We ran MACE-MPA-0 (machine-learned potential) on spinel silicon nitride (under biaxial strain of +2% in the (111) plane) and found that its energy relative to the unstrained cell is 17.79 meV/atom and its mean in-plane stress, positive in tension is 16.09 GPa.
When Ca$_{4}$OS$_{3}$ in Pmn2$_{1}$ (+2.4% [100]/[010] shear strain) is calculated with BLYP, the energy relative to the unstrained cell is 0.214 meV/atom and the shear stress is 0.109 GPa.
When β-strontium cyanamide (+1.8% [11$\bar{2}$0]/[0001] shear strain) is calculated with PET-MAD-S 1.6 (machine-learned potential), the energy relative to the unstrained cell is 0.089 meV/atom and the shear stress is 0.081 GPa.
We ran GGA-PBEsol on Li$_{2}$CdSiSe$_{2}$STe in Cm (under biaxial strain of +0.8% in the (001) plane) and found that its energy relative to the unstrained cell is 0.511 meV/atom and its mean in-plane stress, positive in tension is 0.424 GPa.
When CrSbF$_{6}$ in R$\bar{3}$ (+3% [1$\bar{1}$00]/[0001] shear strain) is calculated with PET-OMat-S (machine-learned potential), the energy relative to the unstrained cell is 1.036 meV/atom and the shear stress is 0.814 GPa.
We ran GGA-PBEsol on BaCu$_{2}$HfS$_{4}$ in I222 (uniaxial strain ε = +2.4% along [100]) and found that its energy relative to the unstrained cell is 2.724 meV/atom and its uniaxial stress, positive in tension is 1.615 GPa.
We ran GGA-PBEsol on strontium zinc oxide (SrZnO$_{2}$) in R$\bar{3}$m (under biaxial strain of -2.4% in the (0001) plane) and found that its energy relative to the unstrained cell is 7.199 meV/atom and its mean in-plane stress, positive in tension is -2.366 GPa.
When rock salt zirconium mononitride (biaxially strained by +1.6% in the (110) plane, cell otherwise fixed) is calculated with PET-MAD-S 1.6 (machine-learned potential), the energy relative to the unstrained cell is 9.356 meV/atom and the mean in-plane stress, positive in tension is 7.518 GPa.